First-principles data

formula & space group & case & method & remark & result \\
\hline
Li3NbO4 & Pmn21 & - & r2SCAN, for one domain at 0 K & - & unsigned longitudinal piezoelectric modulus d in the c direction 43.6 pC/N \\
Li₈OF₃ & R3̄m & - & PBE & - & atomic volume 12.7 A^3/atom \\
Pt₃Cd & Cmmm & - & r²SCAN & - & ρ_calc 18.10 g/cm³; energy relative to the most stable decomposition products -12 meV per atom; cohesion energy 4.77 eV per atom; electronic DOS g(E_F) 0.80 per eV per atom \\
K2HgP2O7 & C2/c & - & HSE06 & - & calculated E_g 4.26 eV \\
ThRuC₂ & Amm2 & - & r²SCAN & - & net magnetic moment μ 0.00 Bohr magnetons per atom \\
CsCuO & Pnma & - & r²SCAN & - & net magnetic moment μ 0.00 Bohr magnetons per atom \\
ThBeSi & I41md & - & PBEsol & - & enthalpy of formation -0.64 eV per atom \\
NiCoTi₂O₆ & R3 & - & r2SCAN+U & - & net magnetic moment μ 0.00 Bohr magnetons per atom \\
K₂CuSb & Cmcm & - & r2SCAN+rVV10 & - & enthalpy of formation -0.39 eV per atom \\
Ba₂CeO₄ & Pbam & temperature: 300 & Boltzmann equation in PET-OMat, on a structure that the potential relaxed and DFT didn't & - & MLIP-BTE fraction of phonon thermal conductivity arising from intermode tunneling at room temperature 9 %; four-phonon scattering fraction for heat-carrying phonons at room temperature (BTE, MLIP) 6 %; phonon mean free path at which the normalized cumulative κ_L reaches 0.5 (BTE with an MLFF, T = 300 K) 21.2 nm \\
RbSr₂LuSi₂O₈ & P3̄ & - & a learned potential, at 300 K with vibrations, on a structure that the potential relaxed and DFT didn't & - & V(300 K) from an ML potential including phonons 14.37 A^3/atom \\
CuCoS4 & P21/c & - & r²SCAN & the magnetic order is undecided & maximum on-site magnetic moment 0.77 Bohr magnetons; J_s 0.05 T; unsigned degree of spin polarisation at E_F 58 %; energetic preference for ferromagnetism over the lowest-lying alternative ordering 3 meV per magnetic atom \\